Calculated properties

Task: estimate the HSE06 hybrid DFT result for N_Si at a Si dangling-bond site backed by three C atoms near the SiO$_{2}$/4H-SiC{0001} interface (in the 4H-SiC, 0.8 Å away from interface 1 with SiO$_{2}$, Si face (0001)) (remark: one site in one model; one charge is only metastable; this method missed its lab check).
Answer: E(+2/+1) − E$_{V}$ in terms of the 4H-SiC valence band edge -0.30 eV, E(0/-1) − E$_{V}$ in terms of the 4H-SiC valence band edge 3.25 eV and E(-1/-2) − E$_{V}$ in terms of the 4H-SiC valence band edge 3.33 eV